DFT results

Ca3ZrPd4 [P4/mmm], Nb substituting for Zr, 1 in 4 | HISS | DOS within ~0.4 eV of E_F 0.354 states/eV per atom
tetragonal Sc3Rh2Al(101) [P4/mmm], 12.3 Å thin film | HISS+SOC | workfunction 3.44 eV
cubic CaMgYZn [F-43m], substitutional Al impurity at the Zn site, sublattice concentration 1/8 | SevenNet-0 (machine-learned potential) | energy of substitution -0.18 eV
TiNbPdZn [P4mm] | DFT-r2SCAN | a-axis lattice constant 2.824 angstrom | c-axis length 7.914 angstrom
trigonal HfTi3Bi2P2 [P3m1] | DFT-r2SCAN | DOS within ~0.2 eV of E_F 0.348 states/eV per atom
tetragonal Cs3MnCl5 [I4/mcm], neutral Cl interstitial, 36-atom host supercell, chemical potentials taken from the elemental phases | SevenNet-0 (machine-learned potential) | formation energy -0.69 eV
trigonal Y2Pt4InGa(10-10) [P-3m1], 7.7 Å thin film | DFT (LDA) | theoretical bandgap 0.00 eV
monoclinic CsZnBr3 [C2/m] | DFT-HSE06 | theoretical direct band gap 5.063 eV
perovskite CaNbO3 | DFT-r2SCAN | atomic volume 12.2 Å³ per atom
tetragonal RbCaH2F [P4/mmm], substitutional K impurity at the Rb site, sublattice concentration 1/6 | DFT-HSE06 (remark: doubtful: it includes the strain energy of another functional's geometry) | energy of substitution 0.07 eV
monoclinic Sc3Cu2Al7 [C2/m], substitutional Si impurity at the Al site (6-fold site), sublattice concentration 1/21 | DFT (LDA) (remark: doubtful: it includes the strain energy of another functional's geometry) | energy of substitution 0.02 eV
Ti3AlC [Pm-3m], V substituting for Ti, 1 in 24 | r2SCAN+D3(BJ) | DOS within ~0.4 eV of E_F 0.665 states/eV per atom
hexagonal Nb3MoN4 [P-6m2], neutral Mo-site vacancy, 32-atom host supercell, chemical potentials taken from the elemental phases | DFT-PBEsol | formation energy -0.14 eV
Co2ZrSi2 [I4/mmm], Mo substituting for Co, 1 in 10 | r2SCAN+rVV10 | DOS within ~0.4 eV of E_F 0.592 states/eV per atom
chalcopyrite CuGaS2, substitutional Au impurity at the Ga site, 25% Au doping | DFT-r2SCAN | a-axis lattice constant 5.305 angstrom | c-axis length 10.75 angstrom | average distance from the dopant site to its 4 nearest neighbors 2.429 angstrom | change in cell volume per atom 1.701 %
orthorhombic K2Ag2TiSe4 [C222], neutral Se on the Ag site (site 2 of 2), 36-atom simulation cell | SOGGA | net spin magnetisation per cell 0.997 Bohr magnetons | maximum local spin moment 0.165 Bohr magnetons
TiPt8 [I4/mmm] | DFT-HSE06 | DOS within ~0.4 eV of E_F 0.675 states/eV per atom
monoclinic CsRbH2Br3Cl [C2] | r2SCAN50 | mixing energy relative to CsRbH2Cl4 and CsRbH2Br4 in the I422 structure -8.282 meV/atom
orthorhombic Hf4CN(010) [Cmmm], 7.5 Å thin film | DFT-PBEsol | workfunction 3.51 eV
trigonal NiBiTe(11-20) [P3m1], 12.0 Å thin film | DFT-PBEsol | workfunction 4.60 eV
orthorhombic Ba2AgAu4Sb3 [C222], substitutional Mg impurity at the Au site (site 3 of 3), sublattice concentration 1/12 | DFT-r2SCAN | DOS within ~0.4 eV of E_F 0.301 states/eV per atom
orthorhombic BaSrCa2Cu2N2 [Amm2] | DFT (LDA) (remark: doubtful: it includes the strain energy of another functional's geometry) | formation energy from the elements -0.55 eV/atom
hexagonal HfMoN2(11-20) [P-6m2], 7.3 Å thin film | DFT-PBEsol | DOS within ~0.2 eV of E_F 0.549 states/eV per atom
Zr2PdNiCu2In2 [P-4m2], Li substituting for Cu (site 2 of 2), 1 in 8 | DFT-PBEsol | energy of substitution -0.27 eV
orthorhombic ScPd2Cu [Fmmm] | DFT-PBEsol | theoretical bandgap 0.00 eV
rhombohedral BaPdGe2(11-20) [R-3m], 6.4 Å thin film | DFT-HSE06 (remark: doubtful) | DOS within ~0.2 eV of E_F 0.339 states/eV per atom
Ti2AlN [P63/mmc], Mo substituting for Al, 1 in 8 | DFT-r2SCAN | a-axis lattice constant 2.971 angstrom | c-axis length 13.66 angstrom | average distance from the dopant site to its 12 nearest neighbors 2.898 angstrom | change in cell volume per atom -0.110 %
FeCo2Ni [R3m], (11-20) surface, 7.4 Å film | DFT-HSE06 (remark: doubtful: the run may have ended in a false, metastable or unconverged electronic or spin state) | magnetic moment per atom 1.92 μB per atom
TiRu3P2 [Pmc21], (110) surface, 9.8 Å film | vdW-DF3-opt2 | DOS within ~0.2 eV of E_F 0.606 states/eV per atom
tetragonal AgAuInBSe4 [I-4] | DFT-r2SCAN | theoretical bandgap 0.45 eV
Cu3SbTe3Se [Cm] | DFT-PBEsol | formation energy from the elements -0.05 eV/atom
tetragonal Cs2PbCl2At2(100) [I4/mmm], 14.1 Å thin film | DFT-r2SCAN | valence band maximum below the vacuum level 5.24 eV